MnSeF [P3m1, No. 156] by r²SCAN+rVV10 -> formation energy from the elements -1.59 eV per atom
intermetallic Hf₂RhCu₃ [P4mm, No. 99], 16 GPa by DFT (PBEsol) -> volume per atom 13.8 Å³/atom
lutetium copper oxide LuCu₂O₄ [I4₁/a, No. 88] by HISS -> calculated bandgap 0.00 eV
intermetallic Zr₂AgAuZn₂ [Amm2, No. 38] by DFT (PBEsol) -> calculated bandgap 0.00 eV